r2SCAN gives MoYB4 [Pbam, no. 55] a net spin moment of 0.00 Bohr magnetons per atom.